Be₂SeS (No. 115) was studied in r²SCAN+rVV10, where its volumetric mass density equals 3.42 g/cm3, its formation energy with respect to competing phases equals 15 meV per atom and its cohesion energy equals 4.46 eV/atom.
Within r²SCANh, alpha-bismuth tantalate is found to have a formation energy per atom of -2.4 eV/atom.